First-principles data

Formula & Symmetry & System & Theory & Remark & Electron affinity [eV] & expt. \\
\hline
YScCl6 (yttrium scandium chloride) & #146 & ultrathin sheet, 2 layers & HSE06 & doubtful: the reference from which the result counts may be unsound & 3.48 & - \\
Si3H & - & ultrathin sheet & LDA & - & 3.99 & - \\
InGa5S6 & - & sheet & SCAN & doubtful & 3.81 & - \\
ZrS2 (zirconium sulfide) & #14 & (010) facet, 12.7 Å film & PBE0@PBE & - & 2.57 & - \\
GaBSb2 & #160 & (11-20) facet, 4.0 Å film & PBE & - & 4.11 & - \\
2H epsilon-GaSe & - & ultrathin sheet, 4 layers & HSE06@PBE & - & 3.77 & GaSe (phase not stated): electron affinity = 3.35 eV \\
Hf3S5Se & #146 & ultrathin sheet, 1 layer & LDA & - & 5.39 & - \\
MnSiSb2 & #156 & (11-20) facet, 4.0 Å film & LDA & - & 4.78 & - \\
Mg2SnS3 (magnesium tin sulfide) & #71 & (010) facet, 5.5 Å film & optB86b-vdW & - & 2.90 & - \\
SrF2 (strontium fluoride) & - & (111)-oriented film, about 10 Å thick & revPBE+D3(BJ) & - & 0.55 & - \\
LiGaS2 (lithium gallium sulfide) & #31 & (100) facet, 17.1 Å film & PBEsol & - & 3.93 & - \\
SnGe3 (tin germanide) & #156 & (11-20) facet, 4.2 Å film, hydrogen-capped & PBEsol & - & 2.86 & - \\
cubic diamond (C) & - & (111) facet, 22.6 Å film, hydrogen-capped & r2SCAN+rVV10 & - & 0.56 & - \\
SnGe2SeTe2 & #8 & (010) facet, 8.3 Å film & r2SCAN & - & 4.01 & - \\
TaSiC2 & P63mc & (10-10) surface, 5.5 Å film & PBEsol & - & 4.99 & - \\
1T-Li2MnO2 & - & (0001) facet, 10.5 Å film & PBEsol+U & - & 0.57 & - \\
InGa3AlP5 (indium gallium aluminum phosphide) & #160 & (11-20) facet, 3.9 Å film & PBEsol & - & 3.80 & - \\
TlBiTe2 (thallium bismuth telluride) & #166 & (11-20) facet, 4.5 Å film & PBE & - & 3.64 & - \\
W2MoS5Se & - & ultrathin sheet & HSE06@PBE & doubtful & 3.75 & - \\
GaS (gallium sulfide) & - & ultrathin sheet & r2SCAN & - & 3.66 & - \\
BiSb3Se2Te4 & - & point defect Ti_{Sb} (site 2 of 3) in a sheet, 1 in 6 & HSEsol & doubtful & 4.50 & - \\
beta-Sn3N4 & P63/m & (0001) surface, 8.6 Å film & HSEsol & - & 5.54 & - \\
InAlO3 & R3m & (11-20) surface, 8.2 Å film & HSEsol & - & 4.64 & - \\
Bi2Te3 (bismuth telluride) & #166 & ultrathin sheet, 3 layers & r2SCAN+D3(BJ) & - & 4.39 & Bi2Te3 (R-3m): electron affinity = 5.2 eV \\
CuSb4AlTe8 & C2/m & sheet, 2 layers & rev-vdW-DF2 & - & 3.49 & - \\
cristobalite-like GeSe2 & #122 & (110) facet, 10.2 Å film & optB86b-vdW & - & 4.77 & - \\
GeSe & - & ultrathin sheet & PBE & - & 3.40 & - \\
Si2GeSn & P3m1 & (11-20) surface, 4.1 Å film, hydrogen-capped & PBE & - & 2.96 & - \\
BaHCl & - & (100)-oriented film, about 9 Å thick & PBE+D3 & - & 1.26 & - \\
tetragonal BaO2 & #139 & (110) facet, 16.0 Å film & PBEsol & - & 1.11 & - \\
GeS2 & #137 & ultrathin sheet, 2 layers & PBE+D3 & - & 4.44 & - \\
GaAl3N3P & #156 & (11-20) facet, 8.2 Å film & PBEsol & - & 3.63 & - \\